[r2SCAN] tetragonal CrPd5As in P4/mmm: total magnetic moment per atom = 0.00 μB/atom
[r2SCAN+rVV10] orthorhombic CsCd2InCl6 in Cmcm: energy above the convex hull = 67 meV/atom, cohesive energy of the solid = 2.90 eV atom⁻¹, D_calc = 4.21 g/cm^3
[r2SCAN+rVV10] orthorhombic C2H7N4NaO2 in Pnma: H 1s PDOS per atom integrated over occupied states = 0.5, band center ε_1s − E_VBM of occupied H states = -4.91 eV
[r2SCAN] YRhZn in Cmcm: modulus of rigidity = 40.6 GPa, elastic modulus = 109 GPa, Poisson's ratio ν = 0.34, D_calc = 7.59 g/cm^3, bulk modulus (K) = 109 GPa, universal elastic anisotropy index = 0.37
[r2SCAN] monoclinic Rb6Te2O9 in C2/c: m_e* = 0.84 mₑ
[r2SCAN] orthorhombic NaCdP in Pnma: calculated minimum direct band gap = 0.65 eV
[r2SCAN] Ba2Pt4Ga3Ge in P-4m2: free-carrier plasma energy without interband screening = 4.17 eV, minimum Drude plasma frequency over polarization directions = 2.06 eV, energy of the lowest plasmon mode = 12.04 eV, localized surface plasmon resonance quality factor −ε_1/ε_2 at 633 nm = 0.66, solar absorptance of an opaque sample = 36 %, luminous transmittance T_lum for a 10 nm thin film = 35 %
[r2SCAN+U] orthorhombic K2Fe4Cm2O11 in Cmmm: nearest-neighbour Fe–O distance = 1.86 Å, Cm–O nearest-neighbor distance = 2.48 Å, nearest-neighbour K–O distance = 2.74 Å